Simulation summary

Compound  Symmetry  Functional  Result
MgTiPd  No. 129  r2SCAN  minimum Ti–Pd interatomic distance 2.70 Å; minimum Mg–Pd interatomic distance 2.77 Å
La3Au8Ga3  No. 12  r2SCAN  minimum Au–Ga interatomic distance 2.54 Å; minimum La–Au interatomic distance 3.11 Å
(NF4)(BF4)  Pbcm  r2SCAN+rVV10  minimum N–F interatomic distance 1.31 Å; minimum B–F interatomic distance 1.40 Å
Ce2TeF4  R-3m  r2SCAN+U  minimum Ce–F interatomic distance 2.40 Å; minimum Ce–Te interatomic distance 3.35 Å